r2SCAN+rVV10 predicts that the reaction MoOCl4 → MoOCl3* + Cl* on amorphous HfO2 with 6.7 OH per nm² (1.19 nm² cell) (remark: one patch of a glass that a learned potential made; other bonds change too) has a Bader charge of the reacting Hf atom at the transition state of 2.67 e, a Bader charge of the reacting O atom at the transition state of -1.05 e, a Bader charge of the reacting Mo atom at the transition state of 2.54 e and a Bader charge of the reacting Cl atom at the transition state of -0.71 e.